Within TASK on r2SCAN+rVV10 geometries, a shorted capacitor of tetragonal (P4mm) PbTiO3 (001) between Pt(001) electrodes (17 cation planes thick, ending in TiO2, fcc Pt strained to fit the film, abrupt single-domain model, with Nb in place of all the outermost cations at its top interface, at the top electrode) (remark: the same calculation in r2SCAN+rVV10 missed its lab check; includes any change in the interface's bonding) is found to have a Δφ_Bn on switching P from pointing toward the electrode to pointing away from it of -0.42 eV. Within r2SCAN+rVV10, the reaction O-H* + Ru(EtCp)2 → O-Ru(EtCp)* + EtCpH (Ru(EtCp)2 = bis(ethylcyclopentadienyl)ruthenium) at a full inhibitor layer of acetylacetone (enol) (bound by Hacac + OH* → C5H7O2* + H2O; 3.3 per nm²), less one molecule per cell, on amorphous HfO2 with 6.7 OH per nm² (1.19 nm² cell) (remark: not checked against measurements; a higher saddle may lie on the way; crowded by its periodic images; from a constrained structure, not a true saddle; one patch of a glass that a learned potential made) is found to have an E_a from the adsorbed state of 3.08 eV. gaseous RuEt (name: ethylruthenium) was studied in binary-encounter-Bethe (BEB) theory on Hartree-Fock orbitals with an ωB97M-V threshold (remark: not checked against measurements; Hartree-Fock's electronic state may differ from DFT's; a species has a lower, rearranged form), where its total ionization cross section at an incident electron energy of 50 eV equals 11.7 Å², its total ionization cross section at an incident electron energy of 70 eV equals 12.2 Å², its total ionization cross section at an incident electron energy of 100 eV equals 11.7 Å², its total ionization cross section at an incident electron energy of 200 eV equals 9.32 Å², its total ionization cross section at an incident electron energy of 500 eV equals 5.50 Å² and its total ionization cross section at an incident electron energy of 1000 eV equals 3.34 Å². a 5-atom Ag cluster on bare Ge(100), with buckled dimers (p(2×2)) (unreacted with the surface) was studied in r2SCAN+rVV10 (remark: this method missed its lab check; may include a change of the surface itself; an atom lies within the surface), where its energy of the heaped or upright form less the flat-lying form equals 0.70 eV. Within HSE06-D3//r2SCAN+rVV10, OH over chlorinated rutile TiO2(110) bearing Cl at 2.6 nm⁻² in terminal and 2.6 nm⁻² in bridging sites (molecular adsorption, coverage 0.87 nm⁻²) (remark: not checked against measurements; depends on the slab's thickness; a bond of the surface opens) is found to have an E_ad (negative values indicate attraction to the surface) of -2.19 eV. An O atom (bonded to 4 In; 3.49 Å from the defect) at interstitial H (charge +1; as a hydroxyl; nearest metals In at 2.6 Å, In at 2.6 Å, In at 2.7 Å, Ga at 2.8 Å and Ga at 2.8 Å) in amorphous InGaZnO4 of low density (5.53 g/cm³) was studied in r2SCAN (remark: not checked against measurements; a learned potential made the glass; includes a lasting rearrangement of the glass; without the cell's charged background, about 0.2 eV higher per unit of positive charge; with the core hole its sign may differ), where its O 1s binding energy shift in the initial-state approximation, relative to the O mean in the pristine film equals 0.23 eV and its O 1s binding energy shift in the initial-state approximation, relative to the same atom without the defect equals 0.18 eV. A C atom (in C2F3O2; bonded to 3 F and C) of reacted CF3COOH (split into C2F3O2 (on Si) and H (on O)) on dried non-crystalline SiO2 with strained, surface-exposed Si and free OH at an areal density of 1.4 nm⁻² (θ = 0.69 nm⁻²) was studied in HSE06 ΔSCF on r2SCAN+rVV10 geometries (remark: its lab check passed, but had no case like this; one small patch, and a learned potential made the glass; the surface is metastable, as it has a lower form; other products may be lower), where its C 1s core ionization energy (relative to the vacuum level of the surface with no adsorbate, calibrated using one experimental peak) equals 298.88 eV. Within RPBE ΔSCF on r2SCAN+rVV10 geometries, a Si atom (bonded to 2 N and 2 C) of intact adsorbed SiMe2(NMe2)2 on bare NiAl(110) (coverage 1.08 per nm²) (remark: its lab check passed, but had no case like this; the hole is probably overscreened in this small cell) is found to have a Si 2p3/2 core-electron binding energy (CEBE) from E_F on a scale anchored to one measured line of 102.20 eV. the gas-phase reaction GeHBr⁻ → GeBr⁻ + H was studied in ωB97M-V//ωB97X-D3(BJ) (remark: not checked against measurements), where its dissociation energy at 0 K equals 2.79 eV. Within r2SCAN, tetragonal (P42/nmc) Hf0.5Zr0.5O2 with Ge on 3.12% of the cation sites (stress-free, one quasi-random Zr16Hf15GeO64 cell) (remark: the same calculation in r2SCAN+rVV10 missed its lab check; functionals disagree widely) is found to have an orientationally averaged static dielectric constant, clamped cell of 64.1, a minimum principal value of the static relative permittivity tensor at fixed strain of 18.4, an intermediate principal value of the clamped static dielectric tensor of 84.1 and a highest principal static relative permittivity at constant strain of 89.7. the gas-phase reaction Ge(NCO)4 → Ge(NCO)3 + NCO was studied in a collision-limit estimate on ωB97M(2)//PBE0-D3(BJ) (remark: not checked against measurements), where its log10 of an upper bound on the high-pressure rate constant in s⁻¹ at 200 °C equals -25.8, its log10 of an upper bound on the high-pressure rate constant in s⁻¹ at 300 °C equals -17.8 and its log10 of an upper bound on the high-pressure rate constant in s⁻¹ at 400 °C equals -12.2. Within transition-state theory with Eckart tunneling on r2SCAN-D4//ωB97X-D3(BJ), the gas-phase protolysis Ru(C2H5)Cp(CO)2 + N2H4 → Ru(NH2NH)Cp(CO)2 + C2H6 (remark: the same calculation in ωB97M-V missed its lab check on rates) is found to have a log10 k_HPL at 100 °C (k in cm³/molecule/s) of -41.0, a log10 k_HPL at 200 °C (k in cm³/molecule/s) of -35.7, a log10 k_HPL at 300 °C (k in cm³/molecule/s) of -32.1 and a log10 k_HPL at 400 °C (k in cm³/molecule/s) of -29.4.